Formula, Space group, System, Theory, Remark, Result, lab value
trigonal Si3C2Ge, No. 156, -, LDA, -, "near-Fermi-level density of states (DOS, window half-width ≈ 0.2 eV) 0.204 states/eV per atom", -
PtPdSi, P3m1, -, vdW-DF2, -, "near-Fermi-level density of states (DOS, window half-width ≈ 0.2 eV) 0.272 states/eV per atom", -
ilmenite-type CoMnO3, -, -, GGA-PBEsol, -, "near-Fermi-level density of states (DOS, window half-width ≈ 0.2 eV) 0.577 states/eV per atom; maximum local spin moment 2.535 Bohr magnetons", -
ZrSnS4, C2/m, on the lattice of TiSnS4, PBE+D3(BJ), -, "near-Fermi-level density of states (DOS, window half-width ≈ 0.2 eV) 0.098 states/eV per atom", -
monoclinic HfZrSi3, No. 9, -3.6% equibiaxial strain in (001), GGA-PBE, -, "near-Fermi-level density of states (DOS, window half-width ≈ 0.2 eV) 0.455 states/eV per atom; E(ε) − E(0) 16.29 meV per atom; mean in-plane normal stress in the tension-positive convention -3.395 GPa", -
hexagonal Na2MgCd, No. 194, "uniaxial strain ∥ [1-100]: +4.5%, transverse dimensions constant", GGA-PBE, -, "near-Fermi-level density of states (DOS, window half-width ≈ 0.2 eV) 0.492 states/eV per atom; E(ε) − E(0) 6.823 meV per atom; uniaxial tensile stress (negative in compression) 1.503 GPa", -
hexagonal CdTe, No. 194, -, MS2, -, "near-Fermi-level density of states (DOS, window half-width ≈ 0.2 eV) 0.186 states/eV per atom; Fermi-surface average of v_F 4.386 10⁵ m/s", -
rhombohedral CSi3, No. 160, -2.4% equibiaxial strain in (0001), GGA-PBEsol, -, "near-Fermi-level density of states (DOS, window half-width ≈ 0.2 eV) 0.244 states/eV per atom; Fermi-surface average of v_F 8.738 10⁵ m/s; mean in-plane normal stress in the tension-positive convention -4.611 GPa", -
CsKMoF6, F-43m, +1.6% uniaxial strain along [111], LDA, -, "near-Fermi-level density of states (DOS, window half-width ≈ 0.2 eV) 0.814 states/eV per atom; spin polarisation in the vicinity of the Fermi level 100 %; maximum local spin moment 1.601 Bohr magnetons; E(ε) − E(0) 0.101 meV per atom; uniaxial tensile stress (negative in compression) 0.298 GPa", -
Cu3Au-type PtCu3, -, -, GGA-PBEsol, -, "near-Fermi-level density of states (DOS, window half-width ≈ 0.2 eV) 0.463 states/eV per atom; modulus of rigidity (Hill average) 62.11 GPa; polycrystalline Young's modulus (Hill) 168.6 GPa; elastic modulus C11 243.6 GPa; elastic modulus C12 173.5 GPa; elastic modulus C44 91.14 GPa", -
hexagonal Au2AlSn, No. 187, -1.5% [0001] uniaxial strain, SCAN, -, "near-Fermi-level density of states (DOS, window half-width ≈ 0.2 eV) 0.268 states/eV per atom; Fermi-surface average of v_F 11.42 10⁵ m/s; E(ε) − E(0) 2.411 meV per atom; uniaxial tensile stress (negative in compression) -2.319 GPa", -
tetragonal RuPdGe, No. 129, "(001)-plane biaxial strain: +3%, cell clamped out of plane", GGA-PBE, -, "near-Fermi-level density of states (DOS, window half-width ≈ 0.2 eV) 1.217 states/eV per atom; spin polarisation in the vicinity of the Fermi level -8.73 %; maximum local spin moment 0.498 Bohr magnetons; E(ε) − E(0) 23.51 meV per atom; mean in-plane normal stress in the tension-positive convention 7.661 GPa", -
NiSBr, Pmmn, -, GGA-PBE, -, "near-Fermi-level density of states (DOS, window half-width ≈ 0.2 eV) 0.559 states/eV per atom", -
Th2SbPTe2, P-4m2, -, r²SCAN, -, "near-Fermi-level density of states (DOS, window half-width ≈ 0.2 eV) 0.299 states/eV per atom", -
hexagonal Ni2PAs, No. 187, "(0001)-plane biaxial strain: +3%, cell clamped out of plane", BLYP, -, "near-Fermi-level density of states (DOS, window half-width ≈ 0.2 eV) 0.680 states/eV per atom; E(ε) − E(0) 19.39 meV per atom; mean in-plane normal stress in the tension-positive convention 7.017 GPa", -
L12 Ni3Fe, -, +2.4% equibiaxial strain in (001), GGA-PBEsol, -, "near-Fermi-level density of states (DOS, window half-width ≈ 0.2 eV) 0.767 states/eV per atom; Fermi-surface average of v_F 3.130 10⁵ m/s; spin polarisation in the vicinity of the Fermi level -60.70 %; maximum local spin moment 2.858 Bohr magnetons; E(ε) − E(0) 9.848 meV per atom; mean in-plane normal stress in the tension-positive convention 5.840 GPa", "unstrained Ni3Fe (Cu3Au type (L1_2), Pm-3m): ordered moment = 2.97 μB (for Fe, 298 K, neutron diffraction and magnetization)"
cubic MnPtAs, No. 216, -, GGA-PBEsol, -, "near-Fermi-level density of states (DOS, window half-width ≈ 0.2 eV) 0.284 states/eV per atom; Fermi-surface average of v_F 6.199 10⁵ m/s; spin polarisation in the vicinity of the Fermi level 77.19 %; maximum local spin moment 3.708 Bohr magnetons", -
orthorhombic RuFe, No. 65, under 4 GPa, GGA-PBEsol, -, "near-Fermi-level density of states (DOS, window half-width ≈ 0.2 eV) 1.280 states/eV per atom; Fermi-surface average of v_F 3.632 10⁵ m/s; spin polarisation in the vicinity of the Fermi level 4.22 %; maximum local spin moment 2.695 Bohr magnetons", -
CaSnPb2, P4/mmm, -, PBEsol+D3(BJ), -, "near-Fermi-level density of states (DOS, window half-width ≈ 0.2 eV) 0.375 states/eV per atom", -
ZrNiAl, P-62m, -4.5% biaxial strain in the (0001) plane, GGA-PBEsol, -, "near-Fermi-level density of states (DOS, window half-width ≈ 0.2 eV) 0.805 states/eV per atom; mean in-plane normal stress in the tension-positive convention -1.923 GPa", -
trigonal IrPtP2F2, No. 156, under 1.5 GPa, revPBE, -, "near-Fermi-level density of states (DOS, window half-width ≈ 0.2 eV) 0.502 states/eV per atom", -
MnP-type NiSi, Pnma, "+2% biaxial strain in the (001) plane, other dimensions held", GGA-PBEsol, -, "near-Fermi-level density of states (DOS, window half-width ≈ 0.2 eV) 0.254 states/eV per atom; E(ε) − E(0) 13.43 meV per atom; mean in-plane normal stress in the tension-positive convention 8.302 GPa", -
Sb2MnFeO6, R3, -, GGA-PBE, not the ground state, "near-Fermi-level density of states (DOS, window half-width ≈ 0.2 eV) 0.465 states/eV per atom; spin polarisation in the vicinity of the Fermi level -85.30 %; maximum local spin moment 3.533 Bohr magnetons", -
Pb3HgVP4, P-43m, -, GGA-PBE, doubtful, "near-Fermi-level density of states (DOS, window half-width ≈ 0.2 eV) 0.459 states/eV per atom", -
tetragonal CuPO2, No. 99, -, r²SCAN, -, "near-Fermi-level density of states (DOS, window half-width ≈ 0.2 eV) 0.252 states/eV per atom; Fermi-surface average of v_F 6.403 10⁵ m/s", -
trigonal HfNb2N3, No. 164, under 7.5 GPa, r²SCAN, -, "near-Fermi-level density of states (DOS, window half-width ≈ 0.2 eV) 0.401 states/eV per atom", -
FeB-type TiB, -, +0.5% equibiaxial strain in (001), LDA, -, "near-Fermi-level density of states (DOS, window half-width ≈ 0.2 eV) 0.504 states/eV per atom; E(ε) − E(0) 0.565 meV per atom; mean in-plane normal stress in the tension-positive convention 2.811 GPa", -
orthorhombic Ta2ZnSn, No. 47, +0.8% equibiaxial strain in (001), SCAN, -, "near-Fermi-level density of states (DOS, window half-width ≈ 0.2 eV) 0.503 states/eV per atom", -
trigonal MnSiSb2, No. 156, "(0001)-plane biaxial strain: +3%, cell clamped out of plane", GGA-PBEsol, -, "near-Fermi-level density of states (DOS, window half-width ≈ 0.2 eV) 0.480 states/eV per atom; Fermi-surface average of v_F 4.247 10⁵ m/s; spin polarisation in the vicinity of the Fermi level -32.67 %; maximum local spin moment 3.474 Bohr magnetons", -
InAgO, P4/mmm, -, LDA, -, "near-Fermi-level density of states (DOS, window half-width ≈ 0.2 eV) 0.170 states/eV per atom; Fermi-surface average of v_F 6.617 10⁵ m/s", -
monoclinic PtPdNi2, No. 12, -, LDA, -, "near-Fermi-level density of states (DOS, window half-width ≈ 0.2 eV) 1.572 states/eV per atom; Fermi-surface average of v_F 2.534 10⁵ m/s; spin polarisation in the vicinity of the Fermi level -65.21 %; maximum local spin moment 0.786 Bohr magnetons", -
NiSi2, Fm-3m, at 4 GPa, WC, -, "near-Fermi-level density of states (DOS, window half-width ≈ 0.2 eV) 0.297 states/eV per atom; Fermi-surface average of v_F 6.659 10⁵ m/s", -